HISS predicts that C at the O position neighboring the O vacancy in monoclinic HfO$_{2}$ [#14] (O sites: CN = 4 to Hf, d$_{avg}$ = 2.20 Å, and CN = 3 to Hf, d$_{avg}$ = 2.08 Å, M = 0 μB (q = +2), 1 μB (q = +1), metastable at q = +1) (remark: it has rearranged away from the named sites; one charge is never the lowest (negative U); one vibration describes it poorly; the host also self-traps holes; such values missed their lab check) has an emission width at 0 K (hole capture at charge +1) of 0.50 eV.
PBEsol on r2SCAN+rVV10 geometries gives a free-standing (001) slab of tetragonal (P42/nmc) Hf$_{0.5}$Zr$_{0.5}$O$_{2}$ with 2 cation layers (orientation given in the axes of a 3.6 × 3.6 × 5.2 Å cell, Hf planes alternating with Zr planes, 2 H$_{2}$O per surface, in-plane cell area 26 Å²) (remark: the same calculation in r2SCAN+rVV10 missed its lab check; it may have no barrier to the lower form; the bare film was held to its symmetry; only metastable) an energy change from the bare film (per H2O taken up, negative if favorable) of -1.112 eV.
HSE gives Cr in an interstitial position in ordered AlSb$_{0.5}$As$_{0.5}$ [#115] (alloy with an ordered atomic arrangement) (remark: a lower state may be missing; a charge may not be stable; a further charge may be stable; this method missed its lab check) a highest stable charge of 2 e.
RPBE//rev-vdW-DF2 gives the reaction Ni(cyclo[C(CHCH3)CHCHCHCH])* → Ni* + cyclo[C(CHCH3)CHCHCHCH]* on Ni/Si-terminated NiSi(010) (axes b < a < c) (remark: a bond is so stretched that an adsorbate may be little more than its pieces; the barrier may be far too high, as the path may not begin at the reactant's lowest pose; the path may not begin at the reactant's pose) an activation barrier from the adsorbed reactant of 0.84 eV.
HSE06 ΔSCF on r2SCAN+rVV10 geometries gives an Al atom (bonded to 3 Cl, and to O of the surface) of intact adsorbed AlCl3 on bare monoclinic-phase ZrO$_{2}$ ($\bar{1}$11) substrate (adsorbed at an areal density of 0.75/nm²) (remark: not checked against measurements; at best metastable, as a reacted form is lower) a core-level Al 2p3/2 binding-energy shift (relative to Al bonded to 3 Cl in gaseous AlCl3) of -2.93 eV.
r2SCAN on HSE06 geometries predicts that Cu at the Zn position neighboring N at the O position in wurtzite ZnO [#186] (charge +3, spin 1/2, about Cs symmetry, nucleus: O with 1 Cu at 1.81 Å and 3 Zn at 1.96 to 2.02 Å, 2.84 Å from the atom with the most spin, mean of 2 alike) (remark: may be spin-contaminated) has a quadrupole coupling eQVzz/h of ¹⁷O of -1.98 MHz and a net spin on the atom (in its Voronoi cell) of -0.028 electrons.
r2SCAN molecular dynamics predicts that one impact of a neutral 25 eV Ar atom on α-cristobalite SiO$_{2}$(101), single-silanol coverage 4.9 OH/nm² (incident along the normal, aimed at a point 0.1 Å from the highest Si atom, on a line that passes 0.87 Å from O at the top and 1.68 Å from H 0.1 Å above the top, slab at 0 K, depths below the host's highest atom, negative above it) (remark: the total energy wasn't well conserved; one trajectory, not a mean) has a kinetic energy of the slab (at 297.5 fs) of 5.19 eV.
r²SCAN gives As on C's site next to a vacancy of C in C [Fd-3m] (net spin 2 μB at charge +1 and 1 μB at charge 0) a mass-weighted displacement ΔQ between the charge states (+1/0) of 0.19 amu^½ Å and a largest displacement of an atom between the charge states (+1/0) of 0.02 Å.
rev-vdW-DF2 predicts that the reaction MoH2(Cp)* → MoH2* + (Cp)* on Si-terminated Mo5Si3(110) (remark: this method puts whole depositions too far uphill) has a reaction energy (each species adsorbed separately) of 2.18 eV.
r2SCAN molecular dynamics gives the recoil ejection of SO from the surface of monolayer of MoS2, then modified (S replaced by 2 O: 2.9 per nm²) (kick along the outward normal to the group SO as a whole, which has 2 S-O bonds to the surface and whose S lies 0.87 Å below the highest atom, 1.40 nm² cell at 0 K, one trajectory after a recoil of 2.449 eV) (remark: may be off, as the trajectory didn't conserve energy well) a gain in potential energy (at 469.8 fs) of 1.90 eV and a gain in potential energy (at 556.8 fs) of 1.82 eV.
r²SCAN gives a Ti atom (bonded to 1 H at 1.96 Å, 2 C at 2.07 Å and 2 Al at 2.86 to 2.99 Å; bonded to the added H; 2.2 Å into the electrode from the electrode's other outer plane) at interstitial H (4.0 Å into the electrode from the electrode's outer plane) in a stack of non-crystalline HfO$_{2}$ confined between the (001) faces of two Ti$_{3}$AlC electrodes (remark: one small model of the interface; the stack's own moments are left out) a Bader charge of Ti (ground state) of 1.29 e.
HSE predicts that an O vacancy with 2 N in place of 2 O beside it near the interface of amorphous HfO2 on amorphous In2O3 (2.0 Å into the amorphous HfO2 from interface 1) (remark: one site in one model) has a net spin moment (charge state +5) of 1 μB and a largest Hirshfeld spin of one atom, on N (charge state +5) of 0.50 μB.